Computed values

| crystal | symmetry | case | method | remark | formation enthalpy [eV] |
|---|---|---|---|---|---|
| Sr4N2HBr | R-3m | neutral Sr vacancy (3-fold site), 32-atom cell, from the pure elements | r2SCAN meta-GGA | - | 4.39 |
| Pd₁₂Sc₃Zr | P4/mmm, No. 123 | neutral Zr on the Pd site (ZrPd) (site 2 of 5), relative to the pure elements, supercell of 32 atoms | DFT (PBEsol) | - | 1.68 |
| As₂Cs₂Ge | Ibam, No. 72 | neutral vacant Cs site (VCs), relative to the pure elements, supercell of 30 atoms | DFT (PBEsol) | - | 1.95 |
| AlIn₃O₈Zn₂ | R3̄m, No. 166 | neutral vacant O site (VO) (next to 3 In and 1 Zn), relative to the pure elements, supercell of 28 atoms | r2SCAN+D4 | - | 4.48 |
| Ba₆Ni₅O₁₅ | R32, No. 155 | neutral vacant Ni site (VNi) (site 1 of 3), relative to the pure elements, supercell of 26 atoms | SOGGA | doubtful: it includes the strain energy of another functional's geometry | 2.96 |
| Mg₇O₈Zn | Cm, No. 8 | neutral O interstitial (Oᵢ), relative to the pure elements, supercell of 32 atoms | SCAN | doubtful: it includes the strain energy of another functional's geometry | 1.28 |
| As₂Nb₅P₄Ta | Cm, No. 8 | neutral vacant As site (VAs) (site 2 of 2), relative to the pure elements, supercell of 36 atoms | DFT (PBEsol) | - | 4.05 |
| GeLaNi | P6₃/mmc, No. 194 | neutral vacant La site (VLa), relative to the pure elements, supercell of 24 atoms | DFT (PBEsol) | - | 4.48 |
| TiMo2Ge6 | C222 | neutral Mo vacancy, 36-atom cell, from the pure elements | optB88-vdW | doubtful: it includes the strain energy of another functional's geometry | 1.29 |
| Cd5S4Se | R-3m | neutral Cd vacancy (site 1 of 3), 30-atom cell, from the pure elements | DFT (PBEsol) | - | 2.43 |
| CN₄Nb₂Zr₃ | Cm, No. 8 | neutral vacant Zr site (VZr) (site 2 of 3), relative to the pure elements, supercell of 30 atoms | DFT (PBEsol) | - | 2.98 |
| C₄CuK₃N₄ | R3c, No. 161 | neutral Li at an interstitial site (Liᵢ), relative to the pure elements, supercell of 24 atoms | SevenNet-0 (machine-learned potential) | - | -0.73 |